Q: What does LDA give for the (100) surface of Hf2IrSi2 (space group Immm, #71) (film 7.5 angstroms in thickness)?
A: The work function is 4.29 eV.

Q: What does TASK give for the (100) surface of BaCrS2 (space group P4/nmm, #129) (film 11.4 angstroms in thickness)?
A: The work function is 3.23 eV.